transition-state theory on r²SCAN+rVV10 run on otherwise H-covered Si(110), reaction Si(SiH3)4(g) → Si(SiH3)3* + SiH3* (dissociative adsorption) at two bonded surface atoms (bare Si and bare Si), 1.25 nm² cell (remark: this method missed its lab check on barriers) finished: common logarithm of the rate coefficient in s⁻¹ for reaction from the adsorbed state at T = 400 °C = 8.4, common logarithm of the rate coefficient in s⁻¹ for reaction from the adsorbed state at T = 600 °C = 9.4, common logarithm of the rate coefficient in s⁻¹ for reaction from the adsorbed state at T = 800 °C = 10.0, common logarithm of the rate coefficient in s⁻¹ for reaction from the adsorbed state at T = 1000 °C = 10.4
DFT-HSE06 run on Fe replacing Ga near the interface of an amorphous Al2O3 layer on amorphous InGaZnO4, at a depth of 0.4 Å in amorphous InGaZnO4 from interface 2, 5-fold coordinated by O (remark: one site in one model; this method missed its lab check) finished: Fermi-contact term A_iso for Fe-57, atom of highest spin density, q = +1 = -10.8 MHz
BEEF-vdW + harmonic transition-state theory on rescaled rev-vdW-DF2 geometries and vibrations run on migration of the H atom deeper into Ru at its (10-10) surface, weakest-bound H adatom, 10.1/nm² coverage (7 per cell), rest still adsorbed on the surface, transfer from the most stable surface site to the most stable site at most 2.15 Å deep, no tunneling correction (remark: not checked against measurements) finished: rate constant at 200 °C expressed as log₁₀(k/s⁻¹) = 2.2, rate constant at 300 °C expressed as log₁₀(k/s⁻¹) = 4.1, rate constant at 400 °C expressed as log₁₀(k/s⁻¹) = 5.4
r²SCAN with HSE06 band edges run on ordered Mg0.25Zn0.75Se (space group P-43m, No. 215), zirconium incorporated on the zinc sublattice, chemically ordered alloy, growth conditions giving the lowest formation energy, Δμ(Zr) = -1.49 eV, Δμ(Zn) = -0.04 eV with respect to elemental Zr and Zn (remark: not checked against measurements) finished: energy of formation for net charge +2 with the electron chemical potential at the VBM = -1.40 eV, energy of formation for net charge +1 with the electron chemical potential at the VBM = 0.06 eV, energy of formation for net charge 0 with the electron chemical potential at the VBM = 2.46 eV, energy of formation for net charge -1 with the electron chemical potential at the VBM = 5.50 eV, formation energy ΔE_f with the Fermi level at the center of the bandgap = 1.24 eV
DD-RSH-CAM run on aluminium antimonide (AlSb), rhodium incorporated on the aluminum sublattice finished: distance between Rh and its nearest neighbor Sb in the -2 charge state = 2.57 Å, Rh off-site displacement, q = -2 = 0.23 Å
rev-vdW-DF2 run on clean (110) surface of copper, band of the rock of CH3 bonded to Si (mixed with the antisymmetric Si-C stretch of CH3 bonded to Si; the lower in wavenumber of 2 such; 4 modes per cell) at the reacting site after the step SiMe3(NMe2) → SiMe3* + NMe2*, 1.1 nm² supercell (remark: not checked against measurements; the product may have lower forms) finished: IR intensity per cell with the field normal to the surface = 0.4 km/mol
RPBE on rescaled rev-vdW-DF2 geometries run on Ir substituting for one N atom 4.3 Å below the (100) surface of TiN (remark: the same calculation in rev-vdW-DF2 missed its lab check on pure metals) finished: E_sub(Ir_N), references solid Ir and gaseous NH3 − 3/2 H2 = 6.23 eV
LAK on r²SCAN geometries run on a-In-Ga-O (cation ratio In:Ga = 2:1), In atom (bonded to 5 O at 2.03 to 2.31 Å), defect-free, melt-quenched sample 6 (remark: such values missed their lab check, which had only other elements; a learned potential made the glass) finished: ¹¹⁵In C_Q = -309 MHz
r²SCAN with half a core hole run on a-In-Zn-O (cation ratio In:Zn = 5:1), O atom (neighbours Zn at 1.88 Å (which has 4 O), In at 2.02 Å (5 O), In at 2.08 Å (6 O); 3.49 Å from the defect) at an O vacancy (charge +2; the missing O was bonded to 4 In; nearest metals In at 2.3 Å, In at 2.7 Å, In at 2.7 Å, In at 2.9 Å and In at 3.5 Å), broadening width 1 eV, energies corrected to reproduce the experimental peak in ZnO (remark: such values missed their lab check; a learned potential made the glass; includes a lasting rearrangement of the glass) finished: E_onset (O K-edge, σ = 0.25 Mb) = 531.18 eV, intensity-weighted mean energy of the O K-edge absorption (528–548 eV) = 538.85 eV, energy of the 1st of 5 peaks in the oxygen K-edge X-ray absorption spectrum = 533.5 eV, energy position of oxygen K-edge XANES peak 2 of 5 = 535.9 eV, O K-edge absorption peak energy (3rd of 5 peaks) = 537.6 eV, O K-edge NEXAFS peak position (4th of 5) = 542.4 eV
LAK on r²SCAN geometries run on amorphous In-Ga-Zn oxide (In:Ga:Zn = 2:1:2), O atom (bonded to 3 In and 1 Zn; 3.39 Å from the defect) at an O vacancy (charge 0; the missing O was bonded to 2 In and 1 Ga; nearest metals In at 1.5 Å, In at 2.0 Å, Ga at 2.1 Å, Ga at 3.2 Å and Zn at 3.4 Å) (remark: such values missed their lab check; a learned potential made the glass) finished: NQCC C_Q for ¹⁷O = -1.73 MHz
HSE06 on r²SCAN geometries run on isolated Ag atom dissolved interstitially in an amorphous Si-rich SiN:H dielectric (H atomic fraction 13%), q = +1, mean over supercells (remark: not checked against measurements; the glass is a bond-switching model; a lower path may be missing) finished: E_m (10 Å, from lowest-energy site) = 1.95 eV
PBEsol + harmonic transition-state theory on rescaled r²SCAN geometries and vibrations run on Ru2Al3 (space group I4/mmm, No. 139), migration of the sulfur interstitial, along [001], the slowest diffusion direction (remark: not checked against measurements; most of the impurity would be trapped at vacancies, so a measured diffusivity would be lower) finished: log10 of the diffusion coefficient in m²/s at 100 °C = -44.9, log10 of the diffusion coefficient in m²/s at 400 °C = -27.3, log10 of the diffusion coefficient in m²/s at 800 °C = -19.2, diffusion E_a (local Arrhenius slope, 400 °C) = 2.92 eV, base-10 logarithm of the Arrhenius prefactor for diffusion in m²/s at 400 °C = -5.4
TASK run on near-interfacial C_i defect in an a-SiO2/a-InGaZnO4 stack, 1.4 Å past interface 2 into the amorphous InGaZnO4, for q = +2 bound to 1 Ga + 2 O, for q = 0 bound to 2 O + 1 Zn (remark: one site in one model; includes a wider rearrangement of the stack; the defect moves or rebonds away from this site; not converged with the cell's size; the same calculation in HSE06 missed its lab check) finished: effective U for charge state +1 = -1.66 eV
r²SCAN+rVV10 run on amorphous SiOCN with 11% H (modelled as Si40O40N18C10H14), reaction Si-O + HBr → Si-Br + H-O of one molecule with one Si-O bond, at one 1.62 Å bond picked as typical, with the attacked Si bonded to 3 O and 1 N, and the leaving O to 2 Si at an angle of 120° to the bond, in the product (remark: the glass is a bond-switching model; the attacked bond doesn't fully break) finished: net atomic charge on the attacked Si (Bader) = 3.12 e, net atomic charge of the leaving O from Bader analysis = -1.54 e, q_Bader(Br of the molecule) = -0.66 e, atoms-in-molecules (AIM) net charge of the transferred hydrogen = 0.68 e
HSE06-D3(BJ) on r²SCAN+rVV10 geometries run on a 6-layer stack of BN in Ab Bc Ca Ab Ca Bc stacking, sites lettered from the bottom, anions in capitals (remark: not checked against measurements) finished: potential step (top vacuum minus bottom vacuum) = 118.8 mV, 2D polarization P_z (+z upward, normal to the layers) = 1.052 pC/m
RPBE//r²SCAN+rVV10 run on silanol-terminated SiO2(101) in the α-cristobalite structure, α_OH = 4.9 OH/nm² (single silanols only), reaction O-MoCl4* + H2O2 → O-MoCl3(OOH)* + HCl (co-reactant's ligand exchange; following O-H* + MoCl5 → O-MoCl4* + HCl; the grafted Mo is bonded to one O of the surface), surface cell area 1.63 nm² (remark: not checked against measurements; other bonds change too) finished: energy of the separated products relative to the separated reactants = 0.08 eV, energy of reaction from isolated reactants to adsorbed products, before any product desorbs = 0.34 eV, energy cost of desorbing the gaseous product from the surface = -0.26 eV